Simulation summary

At the r2SCAN+rVV10 level, Rb2Sn(OH)6 (R-3) shows a shear modulus of 15 GPa and a Young's modulus of 41 GPa.
At the r2SCAN+rVV10 level, TlAc3O6 (Cmc21) shows an energy of formation of -2.99 eV/atom.
According to perturbation theory (r2SCAN), In2Cu2SiS6 (#5) (temperature: 600, bands: hse06, carriers: holes, doping: 19) has an electronic permittivity, as AMSET was given it of 6.8.
According to r2SCAN+rVV10, AlSr3Li (#63) has a volume of 37.2 Å³/atom.
According to DFT-r2SCAN, Ir2Ni (#62) has a shear modulus of 152 GPa and a Young's modulus of 390 GPa.
At the DFT-r2SCAN level, a (120) slab of orthorhombic perovskite VCaO3 shows a work function of 4.12 eV.
According to r2SCAN+rVV10, the (210) surface of BiTiNbO6 (Pna21) has a surface energy of 0.95 J/m2.
At the phonons alone in r2SCAN, at 300 K level, In2Li7 (#164) shows a mean free path of electrons at 300 K in r2SCAN of 5.8 nm.
At the DFT-r2SCAN level, ZnGa4As4S (R3m) shows a lattice thermal conductivity along a at 300 K by the Boltzmann equation in r2SCAN of 22.22 W/(m K), a lattice thermal conductivity along b at 300 K by the Boltzmann equation in r2SCAN of 22.22 W/(m K), a lattice thermal conductivity along c at 300 K by the Boltzmann equation in r2SCAN of 17.00 W/(m K), a free path beyond which half of the heat is carried at 300 K by the Boltzmann equation in r2SCAN of 198.5 nm, a mean lattice thermal conductivity with one isotope of each element at 300 K by the Boltzmann equation in r2SCAN of 20.86 W/(m K) and a share of the heat-carrying phonons' scattering that is by four-phonon collisions at 300 K by the Boltzmann equation in r2SCAN of 9.0 %.
According to r2SCAN+rVV10, a (10-1) slab of In2Zn3Te6 (#5) has a surface energy of 0.49 J/m2.
At the DFT-r2SCAN level, Ga2SnO4 (Ama2) shows an energy of formation of -1.82 eV/atom.
According to HSEsol, TaCu3Te2S2 (#35) has a calculated least direct gap of 2.50 eV, a calculated band gap with spin-orbit coupling of 1.84 eV, a density of 6.18 g/cm³ and an energy above competing phases of 30 meV/atom.